- TiMo3 in Cmmm, (100) surface, 9.4 Å film: DFT (r2SCAN) average nearest-neighbour interatomic distance 2.585 Å, distance between the top and bottom atomic planes of the slab 8.082 Å, shortest interatomic distance 2.451 Å
- monoclinic SnCd4S4Se in Cm, neutral V_Cd (site 4 of 4), 30-atom cell: DFT-PBEsol avg. 1NN radial relaxation around the defect (+ outward, − inward) 0.135 Å, largest host-atom relaxation distance 0.155 Å
- (010) orthorhombic CuMg2 surface in Fddd, 4.5 Å film: DFT-PBEsol surface energy per unit area 1.05 J/m2
- tetragonal ordered Sn0.5Ge0.5 in P-4m2, neutral Cu_i, 32-atom cell, Ge-rich: DFT-PBEsol formation energy E_f 1.12 eV
- monoclinic Pd2Sc3Ge4 in C2/m, neutral H_i, 27-atom cell, from the pure elements: PET-MAD-S 1.6 (machine-learned potential) formation energy E_f 0.51 eV
- chalcopyrite zinc germanium diphosphide: hybrid DFT (HSE06) computed widest band gap in the vicinity of the Fermi level 1.887 eV, computed gap between the highest occupied and lowest unoccupied levels 1.887 eV; vs observed: band gap = 2.2 eV
- (100) orthorhombic Ru5Ta2As surface in Pbam, 10.8 Å film: DFT-PBEsol surface energy per unit area 2.90 J/m2
- (11-20) trigonal HgSbAs surface in P3m1, 4.0 Å film: r2SCAN+SOC ionisation energy 4.72 eV
- YRuSn3 in I4mm, (100) surface, 7.0 Å film: DFT (r2SCAN) (remark: doubtful: the cell's symmetry or starting geometry may have kept it from a lower structure) surface energy per unit area 0.88 J/m2
- triclinic Sr2B2S5 in P1: sX-LDA computed widest band gap in the vicinity of the Fermi level 3.309 eV, computed gap between the highest occupied and lowest unoccupied levels 3.309 eV
- orthorhombic GaHg2Cu5 in Fmmm: HISS N(E) within ~0.4 eV of EF 0.187 states/eV per atom
- monoclinic Pd5AgPt2Mg4 in C2/m: DFT (r2SCAN) mean bond length at the Pd site for 12-fold coordination 2.813 Å, mean bond length at the Ag site for 12-fold coordination 2.796 Å
- monoclinic Sn2Ca4S3O5 in Pm: DFT (LDA) (remark: doubtful: it includes the strain energy of another functional's geometry) energy relative to the composition-weighted average of Ca2SnO4 and Ca2SnS4 in their Pbam forms 135.1 meV atom⁻¹
- orthorhombic AuMgO2 in Cmmm: revTPSS computed band-gap energy 0.00 eV
- TiMoSe3Te in P3m1, P substituting for Se (site 2 of 3), 1 in 12: hybrid DFT (HSE06) (remark: doubtful: it includes the strain energy of another functional's geometry) ΔE_sub 1.28 eV
- monoclinic SnNiTe4 in P2/m, neutral V_Te (next to 2 Ni), 24-atom cell: hybrid DFT (HSE06) N(E) within ~0.4 eV of EF 0.389 states/eV per atom